At the r2SCAN meta-GGA level, the 90 O atoms in amorphous gallium zinc oxide with an atomic Ga:Zn ratio of 1:1 (sample 4, generated by quenching, no defect introduced) (remark: such values missed their lab check; a learned potential made the glass) shows a mean size of the quadrupole coupling C_Q of ¹⁷O (over all) of 4.13 MHz, a mean size of the quadrupole coupling C_Q of ¹⁷O (over the 54 bonded to 3 metals) of 4.99 MHz and a mean size of the quadrupole coupling C_Q of ¹⁷O (over the 36 bonded to 4 metals) of 2.84 MHz.
At the HSE06 at r2SCAN's lattice level, C on O's site next to Mg on Al's site in alpha-Al2O3 [R-3c] (charge 0, C1 symmetry) shows a bond length C-O (at the defect) of 1.562 Å.
According to BEEF-vdW on rev-vdW-DF2 geometries, an ordered monolayer of the phosphonic acid C2H7O3P (R-PO(OH)2 → RPO3H* + ½ H2, R = ethyl) on unmodified gold (111) (surface density 3.92 molecules per nm², 2 in each cell) (remark: this kind of calculation missed its lab check; such changes were mostly too negative; without the herringbone reconstruction) has a change in work function on coating of -0.51 eV.
At the B2GP-PLYP-D3(BJ)//ωB97X-D3(BJ) level, the gas-phase dissociative ionization e⁻ + WCl4(OiPr)2 → WCl4(OiPr)⁺ + OiPr + 2 e⁻ (remark: not checked against measurements) shows a thermochemical threshold energy at 0 K of 10.95 eV.
According to HSE06 on r2SCAN geometries, an In atom (neighbours O at 2.08, 2.17, 2.19, 2.27 and 2.47 Å; nearest metal Ga at 2.97 Å; 1.94 Å from the defect) at an O vacancy with one H 2.3 Å away (charge 0; as H on metal; the missing O was bonded to 2 In and 1 Ga; the metals nearest to the vacant site are Ga at 1.6 Å, In at 1.9 Å, In at 3.3 Å, In at 3.4 Å and Ga at 3.6 Å) in amorphous In-Ga-Zn-O (In:Ga:Zn = 2:3:1) (remark: not checked against measurements; a learned potential made the glass; this method's Ga and In couplings were 30 to 70% too small in two measured radicals; the isotropic part lacks core polarization; this form is never the stable one in HSE06) has an isotropic ¹¹⁵In hyperfine coupling of 2050 MHz, a principal ¹¹⁵In hyperfine value (smallest in size) of 1972 MHz, a principal ¹¹⁵In hyperfine value (middle in size) of 1975 MHz and a principal ¹¹⁵In hyperfine value (largest in size) of 2204 MHz.
At the PBEsol ΔSCF on r2SCAN+rVV10 geometries level, a Ti atom (bonded to 4 N, and to 2 Al of the surface) of intact adsorbed Ti(NMe2)4 on Al(111) (clean surface) (at a coverage of 0.91/nm²) (remark: its lab check passed, but had no case like this; partly dissociated, with a bond stretched by over 18%; its calibration, in a metal, may not carry over; less sure for a transition metal in a compound) shows a core-level Ti 2p3/2 binding energy (from the Fermi level, calibrated to one measured line) of 455.08 eV.
At the r2SCAN meta-GGA level, an O atom (bonded to 3 In and 1 Zn; 3.96 Å from the defect) at interstitial H (charge -1; as a hydroxyl; nearest metals In at 2.6 Å, In at 2.7 Å, In at 2.7 Å, In at 3.0 Å and In at 3.1 Å) in amorphous In-Ga-Zn-O (In:Ga:Zn = 4:1:1) (remark: not checked against measurements; a learned potential made the glass; it may ionize in a larger cell; metals trap two of the electrons, and in HSE06 such forms are almost never as stable as charge +1; without the cell's charged background, about 0.2 eV higher per unit of positive charge; with the core hole its sign may differ) shows an initial-state O 1s binding-energy shift (relative to its element's mean in the defect-free film) of 0.16 eV and an initial-state O 1s binding-energy shift (relative to the same atom without the defect) of 0.08 eV.
According to PBEsol on HSE06 geometries, Si on Hf's site next to interstitial H in HfO2 [Pca21] (charge 0, spin 1/2, about C1 symmetry, nucleus: O with 1 Si at 1.66 Å and 2 Hf at 2.10 to 2.26 Å, 1.66 Å from the atom with the most spin) (remark: this charge is never the stable one; the electron may be partly the host's own; the sign means little, as η is near 1) has a quadrupole coupling eQVzz/h of ¹⁷O of -3.21 MHz.